formula; system; method; remark; E_seg relative to a substitutional site in bulk Rh (negative if bound) [eV]
Rh (fcc) sigma-7 (321)[-111] symmetric tilt grain boundary with Mo solute; replacing the least crowded rhodium atom, one solute atom for every 0.81 nm²; DFT (r2SCAN); this method missed its lab check; 0.06